crystal  symmetry  theory  result
CaCo2GeAs  I4mm  r2SCAN meta-GGA  resistivity × MFP, worst axis 19.8 ×10⁻¹⁶ Ω m²
InAu3Pd6  P2_1/m, #11  r2SCAN meta-GGA  resistivity × MFP, worst axis 15.9 ×10⁻¹⁶ Ω m²
Zn2Fe3V2  Cmmm, #65  r2SCAN meta-GGA  resistivity × MFP, worst axis 72.9 ×10⁻¹⁶ Ω m²
BiSnBa4  I4_1/amd, #141  r2SCAN meta-GGA  resistivity × MFP, worst axis 75.0 ×10⁻¹⁶ Ω m²; spin polarization P of the electric current 98 %
Ga2MgGe2  P-3m1, #164  r2SCAN meta-GGA  resistivity × MFP, worst axis 37.4 ×10⁻¹⁶ Ω m²
Al2AgMg6  P-62m, #189  r2SCAN meta-GGA  resistivity × MFP, worst axis 14.9 ×10⁻¹⁶ Ω m²
ZnCo3Nb2  P6_3/mmc, #194  r2SCAN meta-GGA  resistivity × MFP, worst axis 15.5 ×10⁻¹⁶ Ω m²; spin polarization P of the electric current 25 %
Cu3S2F2  P2_1/c, #14  r2SCAN meta-GGA  resistivity × MFP, worst axis 516 ×10⁻¹⁶ Ω m²